First-principles data

Mg8Ir2Au (space group C2/m) was studied in r2SCAN, where its ε2^inter(0.5 eV) equals 79, its ε2^inter(0.75 eV) equals 50, its ε2^inter(1 eV) equals 34, its ε2^inter(1.25 eV) equals 27, its ε2^inter(1.5 eV) equals 24 and its ε2^inter(2 eV) equals 17.

Within r2SCAN, orthorhombic CaMgCu (space group Cmcm) is found to have a plasma frequency of 5.44 eV, a root-mean-square Fermi velocity of 7.20 ×10⁵ m/s, a ρ0λ product of 12.7 ×10⁻¹⁶ Ω m², a minimum plasma frequency of 4.58 eV, a largest intraband plasma frequency of 6.53 eV and a ρλ product along the best axis of 9.76 ×10⁻¹⁶ Ω m².